1. Si2C (space group Cm), N_C defect (site 3 of 4), 8.33% N: HSE06 hybrid DFT density of states within about 0.4 eV of the Fermi energy 0.117 states/eV per atom
2. BaCu6As2 (space group P4/mmm), P_As defect, 1 in 8: HSE06 hybrid DFT ΔE_sub -0.07 eV
3. RuPdGaAl (space group F-43m), Sn_Ga defect, 1 in 8: HSE06 hybrid DFT (remark: doubtful: it includes the strain energy of another functional's geometry) ΔE_sub 1.44 eV
4. Ag5Cu4 (space group Fmm2): MACE-MPA-0 (machine-learned potential) formation energy 0.09 eV per atom
5. YRuP (space group P-62m), neutral V_P defect (next to 3 Ru and 6 Y), 27-atom cell, from the pure elements: HSE06 hybrid DFT (remark: doubtful: it includes the strain energy of another functional's geometry) E_f 4.75 eV
6. Pd6AgAl2 (space group Fmmm): MACE-MPA-0 (machine-learned potential) formation energy -0.54 eV per atom
7. Ti6RhCu (space group I4/mmm): DFT (PBEsol) V/N 15.3 Å^3/atom
8. Mg8Bi (space group I4/mmm), neutral V_Bi defect, 72-atom cell, Mg-rich: HSE06 hybrid DFT (remark: doubtful: it includes the strain energy of another functional's geometry) E_f 1.26 eV
9. NbNiSi (space group Pnma): vdW-DF-cx (remark: doubtful: it includes the strain energy of another functional's geometry) formation energy -0.75 eV per atom
10. TlAlPo2 (space group I4/mcm), (101) surface, 5.4 Å film: HSE06 hybrid DFT calculated band gap Eg 1.61 eV
11. SrAu2SiSe4 (010) (space group I222), 15.4 Å film: HISS calculated minimum direct band gap 2.412 eV
12. BiScTe3 (space group R3m): HSE06+D3 calculated minimum direct band gap 0.783 eV
13. La3Al3Si (010) (space group Imm2), 8.8 Å film: PET-MAD-S 1.6 (machine-learned potential) specific surface energy 1.19 J m-2
14. Mg3Zn2In (space group P4/mmm): PBEsol+D3 density of states within about 0.2 eV of the Fermi energy 0.330 states/eV per atom
15. ZrMo2VS8 (space group Pmm2), Te substituting for S (next to 2 Mo and 1 V), 1 in 16: DFT-LDA (remark: doubtful: it includes the strain energy of another functional's geometry) ΔE_sub 1.00 eV
16. Ca2PdO4 (space group Fd-3m): PBEsol+SOC density of states within about 0.4 eV of the Fermi energy 1.018 states/eV per atom
17. Cs2IrFCl5 (space group I4mm), neutral V_Cl defect (site 1 of 2), 36-atom cell, from the pure elements: SevenNet-l3i5 (machine-learned potential) E_f 1.74 eV
18. Ir2CoNi (space group I4/mmm), Zn_Ni defect, 1 in 8: HSE06 hybrid DFT density of states within about 0.4 eV of the Fermi energy 0.429 states/eV per atom, DOS spin polarization near EF -32.10 %, maximum atom-resolved spin moment 2.451 μB
19. Ba2SrZn2Ga2 (11-20) (space group R-3m), 9.0 Å film: HISS (remark: doubtful: it includes the strain energy of another functional's geometry) specific surface energy 0.61 J m-2
20. Ba2CaS3 (space group Immm): DFT (PBEsol) V/N 28.6 Å^3/atom
21. InAl4N5 (space group I-4): r2SCAN meta-GGA V/N 11.3 Å^3/atom
22. BaNb6ZnO9 (space group I212121), far pair: r2SCAN meta-GGA closest separation of the Zn atom pair 5.216 angstrom
23. CaCuZnAl (space group R3m): PET-OMAD-S (machine-learned potential) (remark: without LO-TO splitting) highest optical phonon frequency at Γ 327 cm⁻¹
24. In4P2AsSb (space group Cm), Si substituting for P (site 3 of 4), 1 in 8: SCAN calculated HOMO-LUMO gap 0.000 eV
25. Ti4GeSi (space group P4/mcc), (101) surface, 9.6 Å film: DFT (PBEsol) specific surface energy 2.19 J m-2
26. ThCrS3 (001) (space group Pnma), 5.8 Å film: DFT (PBEsol) (remark: not the ground state) magnetization M 0.77 μB per atom
27. Ba2MgB2S6 (space group C2/m), (100) surface, 9.9 Å film: HSE06 hybrid DFT CBM depth below vacuum 2.08 eV
28. MgHgZn2Te2Se2 (space group C2): PBE0 (remark: doubtful: it includes the strain energy of another functional's geometry) MgHgZn2Se4–MgHgZn2Te4 mixing energy (I-42m endmembers as reference) 9.836 meV atom⁻¹
29. HgZnSe2 (space group I-42d), Bi_Hg defect, 1 in 10: DFT (PBEsol) ΔE_sub 1.14 eV
30. SrCa5Zn6 (100) (space group Cmmm), 7.8 Å film: DFT (PBEsol) specific surface energy 0.77 J m-2
31. Re2S3Se (space group P-1), 2D sheet, 2 layers: TASK IP 5.77 eV
32. SrScCuTe3 (space group Cmcm): GAM electron effective mass 0.66 m_0